{"compound": "K2ErBiSe4", "space_group": "P2/m, #10", "method": "r2SCAN+rVV10 shifted to the HSE06 gap", "remark": "4f levels left out", "computed blueshift of the absorption onset from the bandgap [eV]": 0.27, "optical absorption edge at 10 μm⁻¹ (direct transitions only) [eV]": 3.22, "coefficient of direct absorption for 589 nm light [per μm]": 0.00, "photovoltaic efficiency limit of a 0.5 μm film from direct optical transitions [%]": 7.8}
{"compound": "YScBiTe", "space_group": "R3m", "method": "r2SCAN+rVV10", "perceptual lightness L*": 67, "redness (a*)": 4, "CIELAB yellow-blue coordinate b*": 0.00, "CIELAB chroma": 4}
{"compound": "zircon-type HoAsO4", "method": "hybrid DFT (HSE06)", "remark": "4f levels left out", "computed energy band gap [eV]": 6.07}
{"compound": "TmBi2O4I", "space_group": "P4/mmm, #123", "method": "DFT (r2SCAN)", "electron band mass [m₀]": 0.24}
{"compound": "Ba3Sb2", "space_group": "P-3m1, #164", "method": "r2SCAN+rVV10", "electron density-of-states effective mass [m₀]": 0.61, "effective density of states at the conduction band edge at 300 K [per cm³]": 1.2e+19, "energy separation to the next conduction band [eV]": 1.25, "effective mass of a hole (m*h) [m₀]": 0.37, "valence-band density-of-states effective mass [m₀]": 0.45, "effective density of states for holes at T = 300 K [per cm³]": 7.6e+18}
{"compound": "ScMn3Rh4", "space_group": "Im-3m, #229", "method": "DFT (r2SCAN)", "ε2 at 3 eV excluding the intraband (Drude) term": 15, "ε2 at 5 eV excluding the intraband (Drude) term": 12}
{"compound": "Ca8Pd5Au", "space_group": "I-4, #82", "method": "DFT (r2SCAN)", "Fermi-level DOS projected onto Ca 3d orbitals (per eV per Ca atom)": 0.34, "Fermi-level DOS projected onto Pd 4d orbitals (per eV per Pd atom)": 0.057, "Fermi-level DOS projected onto Au 5d orbitals (per eV per Au atom)": 0.024}
{"compound": "K4U3Si4O17", "space_group": "C2/m", "method": "hybrid DFT (HSE06)", "computed Eg (direct) [eV]": 2.60}
{"compound": "BaSr3Mo4O12", "space_group": "P4/nmm, #129", "method": "r2SCAN+U", "mean Ba Bader volume [Å^3]": 21.2, "mean Sr Bader volume [Å^3]": 16.4, "mean Mo Bader volume [Å^3]": 10.2, "mean O Bader volume [Å^3]": 12.7}
{"compound": "NaLiCuH3", "space_group": "P21/m, #11", "method": "DFT (r2SCAN)", "average Bader charge of Na [e]": 0.83, "average Bader charge of Li [e]": 0.88, "average Bader charge of Cu [e]": 0.15, "average Bader charge of H [e]": -0.62}
{"compound": "Sr2BiGaO6", "space_group": "I4/m, #87", "method": "DFT (r2SCAN)", "atomic volume [Å3/atom]": 13.0}
{"compound": "CsErGeTe3", "space_group": "P21/m, #11", "method": "r2SCAN+rVV10", "electron density-of-states effective mass [m₀]": 0.98, "effective density of states at the conduction band edge at 300 K [per cm³]": 2.4e+19, "energy separation to the next conduction band [eV]": 0.70, "effective mass of a hole (m*h) [m₀]": 0.97, "valence-band density-of-states effective mass [m₀]": 3.2, "effective density of states for holes at T = 300 K [per cm³]": 1.4e+20}